Relaxed structures from a DFT study of interstitial V at the 30° Shockley partial in Si (Fd-3m)

They can include metastable forms and reference structures, such as a clean host or a free molecule. Learned potentials proposed many of the starting structures, and made any amorphous part.

The defect in the dipole's cell (Si576V, charge +3, net moment 2.3 μB), relaxed in r2SCAN:
577
Lattice="20.5541 -18.8822 0.9265 19.5229 18.8822 -0.7957 0 0 15.3992" pbc="T T T"
Si 11.991 9.026 -0.321
Si 27.562 9.822 -0.269
Si 16.496 5.886 -0.154
Si 25.381 6.671 -0.18
Si 25.357 9.02 -0.187
Si 14.23 9.805 -0.204
Si 14.257 12.173 -0.183
Si 16.548 3.53 -0.087
Si 23.222 3.527 -0.077
Si 23.17 5.88 -0.126
Si 18.722 6.664 -0.126
Si 18.703 9.021 -0.141
Si 20.926 9.802 -0.138
Si 20.937 12.16 -0.108
Si 16.498 12.948 -0.117
Si 23.155 12.946 -0.136
Si 23.193 15.303 -0.067
Si 21.013 2.737 -0.049
Si 16.559 15.309 -0.04
Si 18.8 16.101 -0.019
Si 12.376 -0.409 0.139
Si 18.911 -0.399 0.08
Si 14.549 0.389 0.066
Si 21.116 0.383 0.059
Si 12.421 -2.776 0.264
Si 25.757 -2.752 0.251
Si 28.087 -6.664 0.401
Si 10.283 -6.03 0.43
Si 10.281 -3.721 0.434
Si 30.325 -3.453 0.439
Si 30.323 -5.844 0.501
Si 8.046 -6.726 0.554
Si 5.875 -2.774 0.667
Si 32.595 -2.733 0.825
Si 5.952 -0.393 0.845
Si 3.786 0.408 0.941
Si 39.554 -0.414 1.069
Si 37.362 0.39 1.122
Si 4.066 2.762 1.165
Si 6.333 3.529 1.243
Si 32.814 -0.391 1.278
Si 6.378 5.894 1.32
Si 33.139 3.573 1.367
Si 33.148 5.967 1.461
Si 8.627 6.646 1.518
Si 30.879 2.827 1.616
Si 28.701 6.715 1.594
Si 28.682 9.057 1.633
Si 10.875 9.836 1.577
Si 9.184 -0.623 1.713
Si 10.947 2.694 1.678
Si 13.133 5.878 1.678
Si 26.501 5.897 1.739
Si 15.354 9.027 1.734
Si 24.248 9.798 1.746
Si 24.338 2.737 1.849
Si 13.171 3.515 1.76
Si 26.535 3.545 1.768
Si 19.838 5.878 1.807
Si 15.364 6.665 1.756
Si 22.055 6.661 1.797
Si 22.033 9.015 1.784
Si 17.586 9.805 1.78
Si 24.251 12.148 1.772
Si 17.605 12.165 1.81
Si 19.834 12.948 1.825
Si 28.817 -0.395 1.934
Si 24.474 0.383 1.935
Si 17.675 2.742 1.86
Si 19.893 3.523 1.865
Si 19.887 15.306 1.9
Si 22.111 16.104 1.88
Si 15.593 -0.399 2.04
Si 22.267 -0.405 1.975
Si 11.243 0.369 2.036
Si 17.799 0.389 2.002
Si 17.972 -16.125 2.099
Si 20.196 -15.321 2.083
Si 20.176 -3.537 2.112
Si 15.725 -2.752 2.127
Si 22.395 -2.758 2.117
Si 20.247 -12.964 2.154
Si 15.846 -12.158 2.213
Si 22.476 -12.18 2.17
Si 15.826 -9.804 2.226
Si 22.49 -9.82 2.199
Si 18.045 -9.026 2.195
Si 24.722 -9.043 2.245
Si 18.016 -6.672 2.18
Si 24.709 -6.681 2.222
Si 13.572 -5.901 2.241
Si 20.235 -5.893 2.171
Si 13.525 -3.547 2.191
Si 26.898 -3.534 2.217
Si 11.373 -9.049 2.326
Si 26.941 -5.897 2.3
Si 9.166 -2.882 2.325
Si 29.125 -2.719 2.299
Si 30.882 0.582 2.271
Si 29.2 -9.854 2.401
Si 11.373 -6.71 2.368
Si 31.449 -6.663 2.46
Si 6.938 -5.957 2.496
Si 6.959 -3.618 2.543
Si 33.698 -5.912 2.659
Si 33.743 -3.547 2.736
Si 7.255 0.366 2.695
Si 36.008 -2.776 2.816
Si 2.718 -0.41 2.858
Si 0.526 0.395 2.914
Si 36.289 -0.417 3.042
Si 34.112 0.367 3.129
Si 7.477 2.706 3.151
Si 34.216 2.747 3.316
V 32.02 4.43 3.429
Si 32.045 6.851 3.434
Si 9.747 3.433 3.535
Si 29.691 3.665 3.539
Si 9.752 5.824 3.476
Si 29.782 6.024 3.541
Si 11.991 9.027 3.53
Si 11.986 6.647 3.576
Si 14.229 9.809 3.647
Si 27.574 9.812 3.582
Si 14.314 2.736 3.726
Si 27.566 2.723 3.719
Si 16.49 5.882 3.697
Si 23.176 5.88 3.72
Si 18.717 6.662 3.724
Si 25.387 6.675 3.669
Si 18.702 9.02 3.707
Si 25.361 9.025 3.661
Si 20.925 9.804 3.711
Si 14.251 12.179 3.672
Si 20.942 12.162 3.739
Si 16.492 12.95 3.736
Si 23.163 12.948 3.711
Si 27.688 0.361 3.84
Si 21.021 2.739 3.798
Si 16.54 3.524 3.765
Si 23.229 3.526 3.773
Si 16.548 15.31 3.816
Si 23.215 15.307 3.778
Si 18.787 16.101 3.837
Si 18.953 -0.396 3.918
Si 25.506 -0.413 3.912
Si 14.436 0.386 3.948
Si 21.158 0.386 3.897
Si 21.28 -16.12 4.001
Si 16.894 -15.304 4.043
Si 23.521 -15.324 4.023
Si 19.058 -2.75 4.027
Si 12.223 -0.427 4.045
Si 16.937 -12.954 4.117
Si 23.58 -12.964 4.099
Si 19.155 -12.169 4.089
Si 19.151 -9.812 4.118
Si 21.375 -9.034 4.121
Si 21.351 -6.677 4.105
Si 16.911 -5.886 4.107
Si 23.578 -5.903 4.133
Si 16.849 -3.534 4.052
Si 23.52 -3.547 4.065
Si 12.413 -2.773 4.122
Si 25.742 -2.758 4.106
Si 25.821 -12.189 4.162
Si 25.845 -9.821 4.184
Si 12.509 -9.721 4.25
Si 14.744 -9.01 4.167
Si 14.698 -6.661 4.157
Si 28.085 -9.043 4.299
Si 28.092 -6.664 4.251
Si 10.239 -5.91 4.291
Si 30.331 -5.849 4.348
Si 10.222 -3.549 4.298
Si 30.342 -3.46 4.287
Si 8.042 -6.723 4.404
Si 5.916 -2.793 4.509
Si 6.132 -0.431 4.632
Si 32.626 -2.746 4.658
Si 3.924 0.39 4.744
Si 30.928 0.594 4.717
Si 32.983 -0.412 5.033
Si 39.495 -0.414 4.958
Si 37.299 0.389 5.027
Si 4.086 2.753 5.005
Si 6.347 3.519 5.076
Si 6.387 5.887 5.161
Si 30.931 2.84 5.391
Si 33.199 3.568 5.367
Si 33.157 5.97 5.361
Si 8.632 6.644 5.363
Si 10.874 9.838 5.428
Si 10.92 2.681 5.543
Si 13.124 5.867 5.531
Si 28.697 6.713 5.52
Si 28.681 9.055 5.498
Si 13.156 3.5 5.614
Si 26.493 5.898 5.59
Si 15.358 6.657 5.606
Si 22.057 6.661 5.643
Si 15.352 9.021 5.582
Si 22.032 9.014 5.632
Si 17.585 9.801 5.629
Si 24.247 9.796 5.597
Si 24.246 12.145 5.626
Si 28.977 -0.367 5.702
Si 17.68 2.744 5.706
Si 24.327 2.736 5.711
Si 19.896 3.525 5.712
Si 26.521 3.548 5.659
Si 19.84 5.879 5.654
Si 17.609 12.161 5.656
Si 19.838 12.947 5.671
Si 19.895 15.305 5.743
Si 22.121 16.104 5.72
Si 15.629 -0.399 5.845
Si 17.826 0.391 5.823
Si 24.437 0.383 5.835
Si 20.185 -15.32 5.935
Si 22.24 -0.407 5.855
Si 17.957 -16.125 5.956
Si 20.243 -12.962 6.01
Si 22.472 -12.175 6.024
Si 18.047 -9.025 6.048
Si 18.015 -6.67 6.037
Si 20.233 -5.893 6.024
Si 13.532 -3.551 6.04
Si 20.173 -3.538 5.966
Si 15.73 -2.753 5.97
Si 22.39 -2.76 5.972
Si 11.087 0.35 5.985
Si 15.849 -12.15 6.05
Si 15.828 -9.799 6.09
Si 22.491 -9.815 6.05
Si 24.724 -9.036 6.097
Si 24.716 -6.672 6.072
Si 13.577 -5.903 6.089
Si 26.951 -5.884 6.147
Si 26.916 -3.515 6.065
Si 29.156 -2.7 6.136
Si 11.372 -9.049 6.201
Si 11.375 -6.712 6.175
Si 29.201 -9.856 6.25
Si 31.445 -6.662 6.315
Si 9.14 -2.872 6.303
Si 6.931 -5.959 6.351
Si 6.941 -3.622 6.422
Si 33.69 -5.906 6.517
Si 33.732 -3.537 6.605
Si 7.088 0.395 6.647
Si 35.995 -2.777 6.677
Si 2.78 -0.409 6.655
Si 0.585 0.394 6.723
Si 36.162 -0.414 6.939
Si 9.139 -0.62 6.957
Si 7.448 2.724 7.021
Si 33.948 0.389 7.055
Si 34.211 2.741 7.261
Si 9.744 5.829 7.33
Si 32.016 6.724 7.294
Si 9.731 3.441 7.392
Si 29.843 3.559 7.388
Si 29.824 5.912 7.403
Si 11.983 6.647 7.427
Si 11.991 9.026 7.379
Si 27.562 9.82 7.433
Si 16.496 5.886 7.545
Si 25.379 6.67 7.524
Si 25.357 9.019 7.512
Si 14.23 9.805 7.495
Si 14.257 12.172 7.517
Si 27.843 0.412 7.639
Si 14.328 2.736 7.572
Si 27.657 2.756 7.559
Si 16.548 3.53 7.613
Si 23.219 3.527 7.629
Si 23.168 5.88 7.57
Si 18.722 6.664 7.573
Si 18.703 9.021 7.558
Si 20.926 9.803 7.562
Si 20.937 12.16 7.591
Si 16.499 12.945 7.581
Si 23.155 12.946 7.564
Si 23.193 15.303 7.632
Si 25.63 -0.402 7.732
Si 21.011 2.737 7.651
Si 16.562 15.304 7.659
Si 18.802 16.1 7.681
Si 21.291 -16.12 7.842
Si 12.376 -0.409 7.839
Si 18.91 -0.399 7.78
Si 14.549 0.39 7.767
Si 21.115 0.383 7.76
Si 16.892 -15.312 7.907
Si 23.53 -15.326 7.861
Si 23.585 -12.966 7.943
Si 19.14 -12.172 7.941
Si 16.839 -3.535 7.905
Si 23.531 -3.538 7.913
Si 19.048 -2.752 7.879
Si 16.916 -12.956 7.976
Si 25.827 -12.195 8.007
Si 19.151 -9.814 7.97
Si 25.847 -9.826 8.031
Si 14.713 -9.027 8.023
Si 21.376 -9.033 7.972
Si 14.684 -6.677 8.012
Si 21.357 -6.675 7.955
Si 16.896 -5.889 7.96
Si 23.584 -5.897 7.982
Si 12.421 -2.776 7.965
Si 25.758 -2.752 7.953
Si 12.5 -9.81 8.103
Si 28.085 -9.045 8.148
Si 28.088 -6.664 8.102
Si 10.283 -6.029 8.139
Si 10.281 -3.721 8.135
Si 30.328 -3.452 8.145
Si 8.046 -6.728 8.249
Si 30.323 -5.843 8.202
Si 5.875 -2.774 8.366
Si 32.598 -2.729 8.53
Si 5.952 -0.393 8.544
Si 3.786 0.408 8.64
Si 39.556 -0.415 8.768
Si 37.365 0.39 8.825
Si 4.065 2.762 8.864
Si 6.332 3.529 8.942
Si 32.817 -0.391 8.993
Si 6.378 5.893 9.02
Si 33.105 3.616 9.167
Si 33.143 5.952 9.19
Si 8.626 6.646 9.218
Si 28.689 6.724 9.319
Si 28.685 9.06 9.331
Si 10.875 9.836 9.277
Si 9.184 -0.623 9.413
Si 10.947 2.694 9.378
Si 30.905 2.861 9.352
Si 13.134 5.878 9.378
Si 26.498 5.894 9.437
Si 15.354 9.027 9.433
Si 24.249 9.797 9.447
Si 24.346 2.74 9.549
Si 13.171 3.515 9.46
Si 26.544 3.542 9.488
Si 19.839 5.879 9.507
Si 15.365 6.665 9.456
Si 22.056 6.661 9.497
Si 22.034 9.015 9.483
Si 17.586 9.804 9.48
Si 24.251 12.147 9.471
Si 17.606 12.164 9.51
Si 19.834 12.948 9.525
Si 28.826 -0.389 9.644
Si 24.475 0.386 9.639
Si 17.675 2.742 9.56
Si 19.893 3.524 9.566
Si 19.888 15.305 9.6
Si 22.112 16.103 9.579
Si 15.593 -0.399 9.74
Si 22.269 -0.404 9.675
Si 11.243 0.369 9.736
Si 17.799 0.39 9.702
Si 17.978 -16.124 9.809
Si 20.199 -15.321 9.782
Si 20.177 -3.536 9.812
Si 15.725 -2.753 9.828
Si 22.396 -2.757 9.817
Si 20.244 -12.964 9.856
Si 15.828 -12.151 9.913
Si 22.474 -12.18 9.87
Si 15.828 -9.803 9.936
Si 22.49 -9.82 9.9
Si 18.044 -9.023 9.897
Si 24.722 -9.043 9.945
Si 18.018 -6.67 9.882
Si 24.709 -6.681 9.922
Si 13.57 -5.902 9.944
Si 20.236 -5.891 9.871
Si 13.525 -3.549 9.892
Si 26.9 -3.533 9.918
Si 26.94 -5.896 10
Si 9.167 -2.882 10.027
Si 29.124 -2.714 10
Si 30.886 0.603 9.962
Si 29.2 -9.854 10.101
Si 11.384 -9.061 10.054
Si 11.375 -6.723 10.071
Si 31.449 -6.664 10.16
Si 6.939 -5.959 10.195
Si 6.959 -3.62 10.242
Si 33.698 -5.914 10.359
Si 33.746 -3.55 10.437
Si 7.254 0.366 10.394
Si 36.013 -2.783 10.516
Si 2.718 -0.41 10.558
Si 0.526 0.394 10.614
Si 36.293 -0.429 10.741
Si 34.128 0.372 10.834
Si 7.476 2.706 10.851
Si 34.211 2.752 11.02
Si 32.024 6.723 11.128
Si 9.746 3.433 11.235
Si 29.784 3.715 11.238
Si 9.752 5.823 11.176
Si 29.788 6.022 11.243
Si 11.991 9.027 11.23
Si 11.986 6.646 11.276
Si 14.229 9.808 11.347
Si 27.576 9.813 11.282
Si 14.314 2.736 11.426
Si 27.649 2.761 11.411
Si 16.492 5.882 11.397
Si 23.177 5.88 11.419
Si 18.719 6.662 11.424
Si 25.386 6.674 11.369
Si 18.703 9.02 11.407
Si 25.364 9.024 11.361
Si 20.926 9.803 11.411
Si 14.252 12.177 11.372
Si 20.943 12.162 11.439
Si 16.493 12.947 11.437
Si 23.164 12.948 11.411
Si 27.691 0.394 11.537
Si 21.024 2.739 11.498
Si 16.54 3.524 11.465
Si 23.233 3.525 11.473
Si 16.55 15.307 11.517
Si 23.215 15.306 11.477
Si 18.788 16.1 11.537
Si 18.953 -0.397 11.618
Si 25.52 -0.405 11.611
Si 14.436 0.386 11.648
Si 21.159 0.386 11.597
Si 21.282 -16.121 11.701
Si 16.888 -15.314 11.749
Si 23.521 -15.324 11.723
Si 19.057 -2.751 11.727
Si 12.223 -0.427 11.745
Si 16.925 -12.958 11.817
Si 23.578 -12.964 11.799
Si 19.143 -12.171 11.789
Si 19.15 -9.814 11.818
Si 21.374 -9.035 11.821
Si 21.352 -6.677 11.805
Si 16.905 -5.89 11.807
Si 23.578 -5.901 11.832
Si 16.848 -3.537 11.752
Si 23.523 -3.545 11.765
Si 12.413 -2.773 11.822
Si 25.743 -2.752 11.805
Si 25.82 -12.189 11.862
Si 12.511 -9.829 11.947
Si 25.845 -9.822 11.883
Si 14.715 -9.024 11.867
Si 14.694 -6.675 11.857
Si 28.085 -9.044 11.999
Si 28.091 -6.665 11.95
Si 10.242 -5.914 11.991
Si 30.33 -5.849 12.047
Si 10.223 -3.553 11.998
Si 30.342 -3.461 11.985
Si 8.043 -6.724 12.104
Si 5.917 -2.795 12.208
Si 6.132 -0.432 12.332
Si 32.626 -2.748 12.356
Si 3.924 0.389 12.444
Si 30.932 0.599 12.418
Si 32.981 -0.418 12.723
Si 39.495 -0.415 12.658
Si 37.301 0.389 12.724
Si 4.086 2.753 12.705
Si 6.347 3.518 12.776
Si 33.125 3.619 12.945
Si 6.386 5.887 12.86
Si 33.148 5.953 13.024
Si 30.933 2.853 13.06
Si 8.631 6.644 13.063
Si 10.874 9.837 13.128
Si 10.919 2.681 13.243
Si 13.124 5.867 13.231
Si 28.687 6.726 13.196
Si 28.685 9.061 13.201
Si 13.156 3.5 13.314
Si 26.538 3.544 13.333
Si 26.494 5.896 13.291
Si 15.358 6.657 13.306
Si 22.059 6.661 13.344
Si 15.353 9.021 13.282
Si 22.033 9.014 13.332
Si 17.586 9.801 13.329
Si 24.248 9.795 13.295
Si 24.247 12.144 13.326
Si 28.983 -0.369 13.387
Si 17.681 2.744 13.406
Si 24.341 2.74 13.408
Si 19.898 3.524 13.411
Si 19.842 5.879 13.355
Si 17.609 12.161 13.357
Si 19.838 12.947 13.371
Si 19.895 15.305 13.443
Si 22.121 16.104 13.419
Si 15.629 -0.4 13.545
Si 17.826 0.391 13.523
Si 24.44 0.386 13.53
Si 20.189 -15.321 13.638
Si 22.243 -0.405 13.554
Si 17.964 -16.125 13.654
Si 20.241 -12.963 13.707
Si 22.47 -12.176 13.723
Si 22.49 -9.815 13.749
Si 18.044 -9.023 13.746
Si 18.016 -6.67 13.734
Si 20.233 -5.892 13.723
Si 13.532 -3.553 13.74
Si 20.174 -3.537 13.665
Si 15.73 -2.754 13.669
Si 22.391 -2.758 13.67
Si 11.087 0.35 13.685
Si 15.832 -12.149 13.751
Si 15.829 -9.801 13.78
Si 24.724 -9.037 13.796
Si 24.715 -6.673 13.771
Si 13.576 -5.906 13.785
Si 26.95 -5.885 13.846
Si 26.915 -3.517 13.762
Si 29.151 -2.7 13.832
Si 29.201 -9.856 13.949
Si 11.385 -9.065 13.872
Si 11.379 -6.727 13.871
Si 31.444 -6.663 14.014
Si 9.141 -2.872 14.001
Si 6.933 -5.961 14.051
Si 6.942 -3.623 14.123
Si 33.69 -5.907 14.217
Si 33.731 -3.539 14.299
Si 7.088 0.395 14.347
Si 35.993 -2.776 14.375
Si 2.78 -0.409 14.355
Si 0.585 0.394 14.424
Si 36.159 -0.412 14.636
Si 9.14 -0.62 14.656
Si 33.944 0.393 14.739
Si 7.448 2.723 14.721
Si 34.194 2.752 14.814
Si 9.744 5.829 15.03
Si 32.016 6.72 14.961
Si 9.731 3.441 15.091
Si 29.841 3.557 15.051
Si 29.824 5.911 15.074
Si 11.982 6.647 15.127
Si 27.657 2.754 15.249
Si 27.845 0.409 15.324
Si 14.328 2.736 15.272
Si 25.631 -0.403 15.427
Si 21.292 -16.12 15.543
Si 16.885 -15.313 15.601
Si 23.531 -15.326 15.563
Si 23.585 -12.966 15.642
Si 19.14 -12.172 15.641
Si 16.839 -3.535 15.604
Si 23.53 -3.539 15.612
Si 19.048 -2.753 15.578
Si 16.917 -12.957 15.66
Si 25.827 -12.196 15.706
Si 19.151 -9.815 15.666
Si 25.847 -9.826 15.73
Si 14.712 -9.028 15.712
Si 21.375 -9.033 15.671
Si 14.684 -6.678 15.708
Si 21.357 -6.675 15.653
Si 16.896 -5.89 15.657
Si 23.584 -5.897 15.68
Si 12.5 -9.813 15.791
Si 28.085 -9.045 15.847
